With ωB97M-V/SMD//B3LYP-D4, we obtain for the aqueous-phase reaction of H2O with SiF3-SiH2OH (Si cluster model) that breaks the Si-Si bond (model with 3 extra explicit waters, reacting associatively in pure water) (remark: this method missed its lab check) a ΔE_elec of the product complex vs. separated reactants of -163.3 kJ mol⁻¹.

With r²SCAN on r²SCAN+rVV10 geometries, we obtain for the reaction Ge-S + H2 → Ge-H + H-S of one molecule with one Ge-S bond in a-GeS2 (single typical site: bond length 2.26 Å, Ge under attack with 4 S neighbors, departing S with 2 Ge neighbors and a bond angle of 82°) (remark: barely checked against measurements; a learned potential made the glass; probably about 0.2 eV too low, to judge by coupled cluster on molecules) an E_TS (vs. free gas + empty glass) of 2.19 eV and an energy barrier relative to the most stable pre-reaction complex at the bond of 1.88 eV.

With r²SCAN, we obtain for an O atom (bonded to 1 In and 3 Zn; 3.60 Å from the defect) at interstitial H (charge -1; as H on metal; nearest metals Zn at 1.7 Å, Zn at 1.7 Å, Zn at 2.6 Å, In at 2.6 Å and In at 3.3 Å) in amorphous InZnO_x (In/Zn = 1/5) (remark: such values missed their lab check; a learned potential made the glass; usually not the lowest form at this charge) a ¹⁷O NMR quadrupolar coupling parameter C_Q of 2.65 MHz and a quadrupolar asymmetry parameter η_Q of 0.68.

Calculations on gaseous TaCl4(NiPr2) (name: tetrachloro(diisopropylamido)tantalum) with ωB97M-V//ωB97X-D3(BJ) yield a N 2p character of the orbital vacated on vertical ionization of 51 %, a Cl 3p character of the orbital vacated on vertical ionization of 22 %, a C 2p character of the orbital vacated on vertical ionization of 15 %, a Ta 5d character of the orbital vacated on vertical ionization of 8 % and an rms radius of the hole orbital for vertical ionization of 2.1 Å.

Calculations on AlSb (space group F-43m) doped with 5.4×10²⁰ cm⁻³ Si occupying 3.12% of the Sb sublattice (regular array of uncharged dopant atoms, r2SCAN+rVV10-optimized cell of the undoped host, spin-orbit effects omitted) with LAK on r²SCAN geometries (remark: not checked against measurements) yield a VBM energy of the doped crystal relative to the pristine VBM, after alignment at the host cores of 0.067 eV, an unfolded weight at the valence band edge E_v of 99 %, a silicon character of the valence band edge of 2.1 %, a change in CBM energy due to doping, with the host atom cores as reference of 0.043 eV, a fraction of spectral weight preserved at the conduction band edge of 100 % and a fraction of the conduction band edge state on silicon of 0.6 %.

Calculations on an N atom (in C9H17N2Zr; bonded to 2 C and Zr; one of 2 alike) of the adsorbed product of the step Ge-H* + ZrCp(NMe2)3 → Ge-Zr(C5H5)(NMe2)2* + HNMe2 on germanium (100) surface in the 2×1 reconstruction with one hydrogen atom bonded to each dimer atom (adsorbate coverage of 0.78 per nm²) with PBEsol ΔSCF on r²SCAN+rVV10 geometries (remark: not checked against measurements; the product may have lower forms) yield a nitrogen 1s core-level binding-energy shift relative to gas-phase CpZr(NMe2)3 N bonded to 2 C and Zr, averaged over 3 atoms of -0.13 eV.

With HSE06, we obtain for an N vacancy near the interface of a SiO2 layer on the polar faces of Al0.25Ga0.75N (5.9 Å inside Al0.25Ga0.75N from its N-polar (000-1) interface with SiO2 (interface 2), bonded to 2 Al and 2 Ga) (remark: one site in one model) a total spin magnetization in charge state 0 of 1 μ_B, a closest Al···Ga approach across the vacancy at charge state 0 of 2.91 Å and a maximum on-site spin moment from Hirshfeld partitioning, on Ga, charge state 0 of 0.20 μ_B.

Calculations on a Ga atom (bonded to 5 O; 3.51 Å from the defect) at an O vacancy (charge +2; the missing O was bonded to 3 Ga; nearest metals Ga at 2.0 Å, Ga at 2.5 Å, Ga at 3.1 Å, Ga at 3.5 Å and Ga at 3.5 Å) in amorphous GaZnO_x (Ga/Zn = 2/1) with r²SCAN (remark: such values missed their lab check; a learned potential made the glass) yield a NQCC C_Q for Ga-71 of 21.4 MHz and a quadrupolar asymmetry parameter η_Q of 0.30.

With r²SCAN+rVV10, we obtain for an N atom (bonded to 2 C and Zr, and to Ga of the surface) of intact adsorbed ZrCp(NMe2)3 on bare GaAs(110) (coverage 0.74 per nm²) a N–C bond length of 1.47 Å, a N–Zr bond length of 2.38 Å, a bond length between adsorbate N and surface Ga of 2.02 Å and a vertical position with respect to the top non-H surface atom prior to adsorption of 1.7 Å.

With ωB97M-V/SMD//B3LYP-D4, we obtain for HF2⁻-induced splitting of Si(OH)3-Ge(GeH3)3 (SiGe model cluster) at its Si–Ge bond under aqueous conditions (1 M etchant, 3 more waters treated explicitly, associative channel) (remark: this method missed its lab check) a G(product complex) − G(separated reactants) at 25 °C of -87.1 kJ mol⁻¹.

Calculations on an ordered monolayer of the thiol C18H38S (R-SH → RS* + H*, R = octadecyl, H* on a surface anion) on bare (0001) surface of α-Al2O3 (surface density 3.41 molecules per nm², 2 in each cell) with rev-vdW-DF2 (remark: this kind of calculation missed its lab check; such tilts were far too large) yield an average angle between the molecular tails and the surface normal of 54 degrees.

Calculations on an In atom (bonded to 6 O; 2.56 Å from the defect) at interstitial H (charge +1; as a hydroxyl; nearest metals In at 2.4 Å, Zn at 2.6 Å, In at 2.6 Å, In at 2.9 Å and Ga at 3.0 Å) in amorphous In-Ga-Zn-O (In:Ga:Zn = 3:1:1) with r²SCAN (remark: such values missed their lab check, which had only other elements; a learned potential made the glass) yield a ¹¹⁵In NMR quadrupolar coupling parameter C_Q of 270 MHz and a quadrupolar asymmetry parameter η_Q of 0.61.

With LC-ωPBE-D3(BJ)/SMD//B3LYP-D4, we obtain for aqueous silicon–hydrogen bond oxidation in the SiH(SiH3)2–H cluster model of Si with HO2⁻ as the oxidant (1 M etchant solution, multistep oxidation mechanism, no additional H₂O modeled explicitly) (remark: this method missed its lab check; in ωB97M-V/SMD it lies below a neighboring minimum, so is no barrier from that side; with so few waters the separated reactants lie too high, so the etchant seems too reactive) an activation free energy from the separated reactants to the first transition state (Si–O bond formation) at 25 °C of 29.4 kJ mol⁻¹.

With r²SCAN, we obtain for the vacancy–F complex (V_{C}–F_{C}) in 4H-SiC (No. 186) (C h site and C k site, spin polarization 1 μB at q=+2, 0 μB at q=+1, metastable atomic arrangement at q=+2) (remark: it has rearranged away from the named sites; such values missed their lab check) an E_rel (q = +2, from the q = +1 geometry) of 0.55 eV, a S (q = +2, from the q = +1 geometry) of 15, an effective phonon frequency ħΩ for charge state +2 in the +2/+1 configuration coordinate diagram of 33 meV, an E_rel (q = +1, from the q = +2 geometry) of 0.53 eV, a S (q = +1, from the q = +2 geometry) of 13 and an effective phonon frequency ħΩ for charge state +1 in the +2/+1 configuration coordinate diagram of 35 meV.

With LAK on r²SCAN geometries, we obtain for an In atom (neighbours O at 2.08, 2.09, 2.22 and 2.27 Å; nearest metal Zn at 2.97 Å; 1.92 Å from the defect) with the most spin in its sphere at an O vacancy with one H 3.9 Å away (charge 0; as H on metal; the missing O was bonded to 1 In and 3 Zn; the metals nearest to the vacant site are In at 1.9 Å, Zn at 1.9 Å, In at 2.4 Å, In at 2.6 Å and Zn at 3.2 Å) in amorphous InZnO_x (In/Zn = 1/2) (remark: not checked against measurements; a learned potential made the glass; it may ionize in a larger cell; the isotropic part lacks core polarization; this form is never the stable one in HSE06) a ¹¹⁵In Fermi contact hyperfine coupling of 1737 MHz, a ¹¹⁵In hyperfine coupling tensor principal component (smallest in magnitude) of 1682 MHz, a ¹¹⁵In HFCC (intermediate-magnitude principal component) of 1690 MHz and a principal hyperfine parameter A_ii of ¹¹⁵In (largest in magnitude) of 1839 MHz.

With ωB97M-V//ωB97X-D3(BJ), we obtain for the reactant-side complex (gas-phase ligand exchange, PtH3F3 + BH3 → PtH4F2 + BH2F) (triplet state) (remark: not checked against measurements; a species has a lower, rearranged form; strong spin-orbit coupling is left out) a relative enthalpy at 298 K (vs. separated reactants) of -251.9 kJ mol⁻¹.

Calculations on MeOH adsorbed on α-cristobalite SiO2(101) with 4.9 NH2 per nm² (molecularly adsorbed at 0.61 per nm²) with ωB97M-V//r²SCAN+rVV10 (remark: not checked against measurements; the surface is metastable, as it has a lower form) yield an adsorption energy, negative when adsorption is favourable of -0.57 eV.

With PBEsol, we obtain for Fe_3/CH3–Si(111) (one CH3 on each top-layer Si atom) (adsorbed without reacting with the surface) (remark: the same calculation in r2SCAN+rVV10 missed its lab check; an atom lies within the surface; may include a change of the surface itself; the lowest form lies wholly beneath the top layer; the two forms lie at unlike depths, so it's no preference of shape; its magnetic state differs between methods; the flat form isn't level) a heaped or upright minus flat-lying energy difference of 1.72 eV.

With r²SCAN, we obtain for Ge interstitial in a-Zr2Al2O7 (q = +2, mean over supercells) (remark: not checked against measurements; a learned potential made the glass; a lower path may be missing) an E_m for migration 10 Å away from the lowest-energy site of 3.04 eV.

Calculations on a Ge vacancy near the interface of SiO2 on Si0.75Ge0.25(110) strained to Si (2.8 Å into the Si0.75Ge0.25 from interface 1, at a site bonded to 4 Si) with HISS (remark: one site in one model; a nearby site is lower; a lower state of another sort isn't counted; includes a wider rearrangement of the stack; not converged with the cell's size; the same calculation in HSE06 missed its lab check) yield an effective U for charge state 0 of 1.20 eV and an effective U for charge state -1 of 0.39 eV.

Calculations on a single Hf adatom at an A step (with a square microfacet) of Hf(0001) with transition-state theory on RPBE with PBEsol's prefactor (remark: the same calculation in r2SCAN+rVV10 missed its lab check on barriers; the slab's magnetism may be an artefact; the prefactor is assumed, and may be tenfold off) yield a rate constant k(25 °C) per path for descent of the step by the exchange mechanism of 0.58 s⁻¹, a rate constant k(100 °C) per path for descent of the step by the exchange mechanism of 170 s⁻¹, a rate constant k(250 °C) per path for descent of the step by the exchange mechanism of 110000 s⁻¹ and a rate constant k(400 °C) per path for descent of the step by the exchange mechanism of 3.8e+06 s⁻¹.

Calculations on antipolar orthorhombic (Pbca) ZrO2 with Ba on 6.25% of the cation sites and compensating vacancies on 3.12% of the O sites (clamped to the polar phase's (111) plane at +2% biaxial strain, in its own lowest orientation, one quasi-random Zr30Ba2O62 cell) with HSE06 on r²SCAN+rVV10 geometries (remark: not checked against measurements) yield a calculated energy gap (counting any defect levels) of 5.27 eV.

With r²SCAN on HSE06 geometries, we obtain for Ca on Ga's site next to Sc on Ga's site in wurtzite GaN (P63mc) (charge 0, spin 1/2, about C1 symmetry, nucleus: Sc with 4 N at 2.01 to 2.08 Å, part of the defect, 4.9 Å from the atom with the most spin) (remark: not checked against measurements) an eQV_zz/h at the ⁴⁵Sc nucleus of 8.95 MHz.

Calculations on the 12 Zn atoms in amorphous In-Ga-Zn-O (In:Ga:Zn = 4:1:1) (sample 5, generated by quenching, no defect introduced) with HSE06 on r²SCAN geometries (remark: such values missed their lab check; a learned potential made the glass) yield an average absolute nuclear quadrupole coupling constant C_Q of ⁶⁷Zn across all sites of 17.7 MHz, a mean abs(C_Q) of ⁶⁷Zn (6 sites, Zn–O CN = 4) of 19.7 MHz and a mean abs(C_Q) of ⁶⁷Zn (6 sites, Zn–O CN = 5) of 15.7 MHz.